According to HSE, a free-standing 2D crystal of ScSbSe3 (both in-plane lattice constants changed by +1.6%) (remark: doubtful) has an electron affinity of 5.12 eV. At the r²SCAN level, a free-standing 2D crystal of TiS2 (titanium(IV) sulfide) shows an electron affinity of 5.75 eV. According to GGA-PBEsol, a free-standing 2D crystal of ScSb3Se4Te2 (uniaxially strained in-plane by +2%, normal to a shortest lattice vector) (remark: doubtful) has an electron affinity of 4.85 eV. According to TASK, a free-standing 2D crystal of HfZrTi2Se8 (+1% in-plane uniaxial strain perpendicular to the shortest lattice vector, other dimensions fixed) has an electron affinity of 5.21 eV.